Within r²SCAN+U, BaCo(PO4)F in P212121 is found to have an energy of formation of -2.80 eV per atom.